DFT results

r²SCAN+U gives tetragonal TiV₂O₆ (space group P4₂/mnm, tetragonal) a mass density of 4.52 g/cc and an energy relative to competing phases of 15 meV per atom. r²SCAN+rVV10 gives monoclinic Bi₁₄O₁₆(SO₂)(SO₄)₄ (space group C2, monoclinic) a mass density of 7.67 g/cc, an energy relative to competing phases of 41 meV per atom and a cohesive energy of the solid of 4.24 eV atom⁻¹. DFT (r2SCAN) gives Li3SeF (space group Pm-3m) a mass density of 3.17 g/cc, an energy relative to competing phases of 62 meV per atom and a cohesive energy of the solid of 3.69 eV atom⁻¹. DFT (r2SCAN) gives orthorhombic Er₂Co₂Al (space group Immm, orthorhombic) a mass density of 8.83 g/cc, an energy relative to competing phases of 4 meV per atom and a density of states at the Fermi level of 0.72 per eV per atom. DFT (r2SCAN) predicts that Mg6Fe23 (space group Fm-3m) has a mass density of 5.97 g/cc, an energy relative to competing phases of 97 meV per atom, a cohesive energy of the solid of 3.96 eV atom⁻¹ and a density of states at the Fermi level of 0.46 per eV per atom. DFT (r2SCAN) gives MgMn6P4 (space group P-6m2) a mass density of 5.62 g/cc, an energy relative to competing phases of 25 meV per atom, a cohesive energy of the solid of 3.72 eV atom⁻¹ and a density of states at the Fermi level of 0.41 per eV per atom. DFT (r2SCAN) gives trigonal Al₂CS (space group P-3m1, trigonal) a mass density of 2.56 g/cc, an energy relative to competing phases of -31 meV per atom and a cohesive energy of the solid of 5.16 eV atom⁻¹. DFT (r2SCAN) predicts that rhombohedral Ca₃NbO₆ (space group R-3, rhombohedral) has a mass density of 3.58 g/cc, an energy relative to competing phases of 99 meV per atom, a cohesive energy of the solid of 5.95 eV atom⁻¹ and a density of states at the Fermi level of 0.75 per eV per atom. DFT (r2SCAN) predicts that rhombohedral Cr₃Mn₃Ni₁₆Si₇ (space group R3m, rhombohedral) has a mass density of 7.19 g/cc, an energy relative to competing phases of 1 meV per atom, a cohesive energy of the solid of 4.86 eV atom⁻¹ and a density of states at the Fermi level of 0.57 per eV per atom. DFT (r2SCAN) predicts that tetragonal MnCo₂Ga₃ (space group P4/mmm, tetragonal) has a mass density of 8.51 g/cc, an energy relative to competing phases of 54 meV per atom, a cohesive energy of the solid of 3.69 eV atom⁻¹ and a density of states at the Fermi level of 0.44 per eV per atom. DFT (r2SCAN) gives Ca2Pd2Ge (space group Fdd2) a mass density of 5.67 g/cc, an energy relative to competing phases of -17 meV per atom, a cohesive energy of the solid of 4.07 eV atom⁻¹ and a density of states at the Fermi level of 0.23 per eV per atom. r²SCAN+rVV10 predicts that orthorhombic ordered Pd₂Sn₀.₅Si₀.₅ (space group Pnma, orthorhombic) has a mass density of 10.24 g/cc, an energy relative to competing phases of 10 meV per atom, a cohesive energy of the solid of 4.99 eV atom⁻¹ and a density of states at the Fermi level of 0.19 per eV per atom.